{"formula": "Ta3Hf4", "sg": "I4/mmm", "xc": "MACE-MPA-0 (machine-learned potential)", "volume per atom [Å³ per atom]": 21}